Calculated properties

At the hybrid DFT (HSE06) level, the (11-20) CuYMgP2 surface [P3m1] (4.0 Å thick layer) shows an ionization energy of 4.62 eV.

According to DFT-PBEsol, Zn8PdCa3 [C2/m] (remark: doubtful: it relaxed to a cell whose proportions differ from the given one's by over 8%) has a lowest optical phonon at the zone centre (negative if imaginary) of 84.06 cm⁻¹.

According to DFT-PBEsol, the (010) AlAu2Pd3 surface [Cmmm] (6.2 Å thick layer) has a calculated band gap of 0.00 eV.

At the DFT (LDA) level, the neutral V_Zn defect (site 1 of 2) in ZnCaGe [P-6m2] (36 atoms per supercell) (remark: doubtful: the average over energy may be far from the value at the Fermi level itself, and can even change the other way) shows a density of states within about 0.4 eV of the Fermi level of 0.341 states/eV per atom.

At the DFT (r2SCAN) level, Al2CuNi [R3m] shows a lattice constant a of 2.721 Å, a lattice constant c of 24.44 Å, a density of 5.601 g/cm³, a mean distance to the nearest neighbour of 2.473 Å and a shortest distance between two atoms of 2.414 Å.

At the DFT (r2SCAN) level, the Te_Pb defect in rock-salt lead selenide [Fm-3m] (1/16 substitution) (remark: doubtful) shows a substitution energy of 2.39 eV.

At the DFT (r2SCAN) level, InCoRhTi [I-4m2] shows a density of states within about 0.4 eV of the Fermi level of 0.359 states/eV per atom and a largest spin moment on one atom of 1.487 μB.

At the DFT (r2SCAN) level, the (100) AlIn4PSb4 surface [Imm2] (4.4 Å thick layer) shows an ionization energy of 5.23 eV.

According to rVV10, the Rh_Bi defect (site 2 of 2) in GeBi4Te7 [P-3m1] (1/16 substitution) has a substitution energy of 0.63 eV.

According to TM, CrB-type zirconium monosilicide has a density of states within about 0.2 eV of the Fermi level of 0.281 states/eV per atom and a mean Fermi velocity of 4.768 10⁵ m/s.

At the rVV10 level, a 2D sheet of SnMgGe2O6 [R3] (2-layer stack) (remark: doubtful) shows an electron affinity of 2.77 eV.

According to DFT-PBEsol, the (010) Al2Ga3NP4 surface [Cm] (5.6 Å thick layer) has a surface energy of 0.96 J/m2.

According to r2SCAN+rVV10, Co2HfP2 [P-3m1] has a density of states within about 0.4 eV of the Fermi level of 0.671 states/eV per atom.

According to r2SCAN+rVV10, the (010) PdCaGe surface [P21/c] (11.4 Å thick layer) has a work function of 3.59 eV.

At the r2SCAN+D3(BJ) level, InSe (indium monoselenide) [Cm] shows a volume of 29.6 Å³/atom.

At the DFT (r2SCAN) level, the (010) HfTlSe2Cl surface [P21/m] (11.3 Å thick layer) shows an electron affinity of 3.79 eV.